Calculated properties

Calculations on Sr2TiMoO6 [I4/m] (-1% biaxial strain in the (110) plane) with DFT (PBEsol) yield a net magnetic moment μ of 0.00 μ_B/atom.

With rev-vdW-DF2, we obtain for WTaSe2Te2 [P-6m2] (+0.8% uniaxial strain along [1-100]) a density of states N(E) averaged over approximately EF ± 0.2 eV of 0.547 states/eV per atom, a total energy per atom referenced to zero strain of 0.542 meV per atom and a σ (uniaxial, tension positive) of 1.048 GPa.